compound  space group  system  method  remark  result
MgNiFe4O8  F-43m, No. 216  -  rigid-ion Morse (force field)  -  longitudinal acoustic velocity (polycrystalline average) 7.484 km/s; polycrystalline transverse sound velocity 3.746 km/s; Debye temperature from elastic wave velocities 574.7 K
Al3PAsSb  P3m1, No. 156  -  PET-OMAD-S+D3(BJ) (machine-learned potential)  -  c44 29.48 GPa
Ta3W3N4  P4mm, No. 99  under uniaxial strain of +2.25% in the [001] direction  r2SCAN meta-GGA  -  lattice parameter a 3.016 angstrom; unit cell dimension c 13.02 angstrom; mass density 16.13 g/cm³; nearest-neighbor distance averaged over all atoms 2.189 angstrom; d_min(W–first shell) 2.168 angstrom; distance from W to its farthest first-shell neighbor 2.333 angstrom
NiAs-type RhBi  -  -  SevenNet-l3i5 (machine-learned potential)  -  formation energy -0.20 eV atom⁻¹
PtMg2  Fm-3m, No. 225  -  GGA-PBE  -  compression modulus 70 GPa
Cu2AsBr  P3m1, No. 156  -  GGA-PBE  -  DOS near EF (about ±0.2 eV) 0.383 states/eV per atom; mean Fermi speed 4.771 10⁵ m/s
MnFe3  C2/m, No. 12  under uniaxial strain of +4.5% in the [001] direction  GGA-PBE  doubtful  energy relative to the unstrained structure 27.42 meV per atom
NbSSe  P-6m2, No. 187  -  PBE+D3(BJ)  -  lattice parameter a 3.361 angstrom; unit cell dimension c 23.69 angstrom; mass density 5.846 g/cm³; nearest-neighbor distance averaged over all atoms 2.518 angstrom; d_min(Nb–first shell) 2.462 angstrom; distance from Nb to its farthest first-shell neighbor 2.596 angstrom